DFT results

r²SCAN+rVV10 predicts that AlN(0001), with OH on three in four of the top Al atoms and H2O on the rest, after replacing 9.0 OH per nm² by Br (1.00 nm² cell) (remark: a rebuilt layer, which a real surface needn't reach; from a provisional projection; the polar slab has an unscreened field; the starting surface has a lower form) has a mean ICOHP in the starting surface of the aluminum–nitrogen back bonds that remain intact, surface Al subsequently bonded to 1 added Br of -5.60 eV and a ⟨ICOHP⟩ of intact Al–N backbonds, after modification, surface Al with 1 added Br of -5.48 eV.